First-principles data

r2SCAN with HSE06 band edges run on zinc-blende GaP, interstitial Mn (Mnᵢ), dopant-favourable growth limit, μ_Mn − μ_Mn(elemental) = -0.48 eV (remark: a lower state may be missing; the defect may not keep this charge in a larger cell; not checked against measurements) finished: defect formation energy at the valence band maximum (q = -2) = 8.35 eV
collision-limit rate theory on CCSD(T)//ωB97X-D3(BJ) run on gas-phase ligand-exchange reaction WOF₄ + Al(CH₃)₂Cl → WOClF₃ + Al(CH₃)₂F (remark: not checked against measurements; no saddle was found, and the real rate may be far lower; a second search found a slower path, over a saddle) finished: log10 of an upper limit on the rate constant (cm³ molecule⁻¹ s⁻¹) at 100 °C in the high-pressure limit = -9.6, log10 of an upper limit on the rate constant (cm³ molecule⁻¹ s⁻¹) at 200 °C in the high-pressure limit = -9.6, log10 of an upper limit on the rate constant (cm³ molecule⁻¹ s⁻¹) at 300 °C in the high-pressure limit = -9.5, log10 of an upper limit on the rate constant (cm³ molecule⁻¹ s⁻¹) at 400 °C in the high-pressure limit = -9.5
r2SCAN+rVV10 run on zinc-blende CdTe (space group F-43m), Ba on Cd's site finished: Bader charge of the Ba atom in charge state 0 = 1.36 e
DD-PBE0 on HSE06 geometries run on BN (space group F-43m), vanadium (V, which isn't a vacancy) on B's site, charge 0, spin 1, about Td symmetry, nucleus: V with 4 N at 1.83 Å, part of the defect and with the most spin (remark: transition-metal guests' couplings missed their lab check; the orbital term is left out, and may be large) finished: dipolar ⁵¹V hyperfine coupling T (A∥ = a_iso + 2T) = 0.00 MHz
LDA run on Cd-doped wurtzite ZnO with Cd on 8.33% of cation sites, (0001)-oriented film at +3% biaxial strain, single Zn₄₄Cd₄O₄₈ special quasirandom structure, monodomain (remark: not checked against measurements) finished: e33 = 1.85 C m⁻², e31 = -0.44 C m⁻², e15 = -0.43 C m⁻², substrate-clamped piezoelectric coefficient (e31,f) = -1.69 C m⁻²
r2SCAN+rVV10 run on polar orthorhombic (Pca21) ZrO₂ with Ca on 6.25% of the cation sites and Mo on 6.25% of the cation sites, zero stress, single Zr₂₈Ca₂Mo₂O₆₄ SQS, lowest-energy unconstrained switching path found, 32 f.u. reversed finished: transition-state volume per cation = 34.40 Å³, calculated band gap (at the transition state) = 2.4 eV
PBEsol on HSE06 geometries run on MgO (space group Fm3̄m), Li-Sc pair (LiMg–ScMg), charge +1, spin 1/2, about Cs symmetry, nucleus: Mg with 6 O at 2.01 to 2.21 Å, 2.21 Å from the atom with the most spin (remark: HSE06, which gave the structure, may spread the hole too far) finished: e²qQ/h for ²⁵Mg = 1.65 MHz, integrated spin magnetization in the atom's Voronoi volume = 0.003 electrons
LAK on r2SCAN geometries run on amorphous In-Ga oxide (In:Ga = 1:1), In atom (bonded to 5 O; 3.58 Å from the defect) at an O vacancy holding two H (charge +2; as one H on metal and a hydroxyl; the missing O was bonded to 3 Ga; nearest metals Ga at 1.9 Å, Ga at 2.0 Å, Ga at 2.4 Å, In at 3.3 Å and Ga at 3.3 Å) (remark: such values missed their lab check, which had only other elements; a learned potential made the glass; the sign means little, as η is near 1) finished: indium-115 quadrupolar coupling C_Q = -361 MHz
r2SCAN+rVV10 run on clean InN(0001̄)-(2×2) surface with In adatoms, reaction NH3(g) → NH2* + H* (dissociative adsorption; NH2 goes to the In adatom and H to the N rest atom) at an adatom and the nearest rest atom (bare In and bare N), lateral cell area of 1.30 nm² finished: Bader charge of the reacting In atom at the transition state = 1.43 e, Bader charge of the reacting H atom at the transition state = 0.49 e
r2SCAN on r2SCAN+rVV10 geometries run on non-crystalline La₂O₃, reaction La-O + H2 → La-H + H-O of one molecule with one La-O bond, single representative site, r(La–O) = 2.31 Å, 5 O on the attacked La, 4 La on the leaving O, angles to the bond 98°/103°/124° (remark: not checked against measurements; a learned potential made the glass; other bonds change too; the search is unsure in glasses with a metal) finished: ΔE(free molecule + empty glass → pre-reaction complex) = 0.70 eV
HSE06 + one-dimensional multiphonon theory run on sphalerite (ZnS), substitutional P on the S site (PS), net magnetization 1 μB (q = 0), 0 μB (q = -1) (remark: from an extrapolated curve; other routes probably dominate; such values missed their lab check badly, and real capture can be far faster) finished: hole capture cross section by direct multiphonon emission at 300 K for the defect in charge state -1 = 2.6e-15 cm², hole capture cross section by direct multiphonon emission at 150 K for the defect in charge state -1 = 9.5e-16 cm², hole capture cross section by direct multiphonon emission at 450 K for the defect in charge state -1 = 5.9e-15 cm², direct multiphonon rate coefficient for hole capture at T = 300 K into the defect with initial charge q = -1 = 2.9e-08 cm³/s, apparent activation energy Eσ for hole capture at charge -1, from the cross-section near 300 K = 0.05 eV
RPBE run on isolated Co adatom on Os(0001) at an A step (square microfacet) finished: energy at the lower step edge relative to the terrace = -1.007 eV
LC-ωPBE-D3(BJ)/SMD//B3LYP-D4 run on cleavage of the In–O bond by aqueous F⁻ in the In(OH)₂(H₂O)-OIn(OH)₂(H₂O) cluster model of In₂O₃, 1 M etchant, 3 more waters treated explicitly, bond from the metal to the incoming group forms first (remark: this method missed its lab check; includes the metal's uptake of water; the metal may hold too few waters; forms with a further bridge, which can be much lower, were left out) finished: Gibbs energy change ΔG for forming the prereaction complex from the separated reactants at 25 °C = -27.5 kJ mol⁻¹, free energy of the In–F bond-forming transition state TS1 relative to the isolated reactants at 25 °C = 3.8 kJ mol⁻¹, Gibbs free energy change from the separated reactants to the bond-intact intermediate bearing a new non-water ligand on the metal center at 25 °C = -32.8 kJ mol⁻¹, G(TS2) − G(separated reactants) for the In–O bond-breaking step at 25 °C = 3.0 kJ mol⁻¹, ΔGPC relative to isolated reactants (T = 25 °C) = -9.2 kJ mol⁻¹
RPBE at r2SCAN's lattice run on ZrSiO₄ (space group I4₁/amd), La-P pair (LaZr–PSi), charge 0, C2v symmetry, local vibrational mode: the only one (remark: its lab check passed, but had no case like this; may lie within the host's longitudinal optical band) finished: harmonic wavenumber ν̃ = 1112 cm^-1
r2SCAN + Landauer transport run on Sc at the Σ3 (111)[1-10] symmetric tilt grain boundary (coherent twin) in fcc Cu, substituting for Cu, 6.02 solute atoms per nm² (remark: this method missed its lab check on pure metals' clean boundaries; the solute hardly binds there; the solute's site lies off the boundary plane; may not be converged) finished: added area-specific resistance vs. the undoped boundary = 0.407 fΩ m², resistance-area product = 0.432 fΩ m², average electron reflection coefficient = 32.5 %, ballistic Landauer conductance per unit area = 0.7525 ×10¹⁵ S/m²
HSE06 run on chlorine substituting for oxygen in amorphous gallium zinc oxide with Ga:Zn = 2:1, averaged over 3 sites, 3 Ga in the first shell of the replaced O (remark: a learned potential made the glass; not checked against measurements; some of its traps are shallow in r2SCAN, and may ionise in a larger cell) finished: (+1/−1) defect level below the bottom of the conduction band = 0.14 eV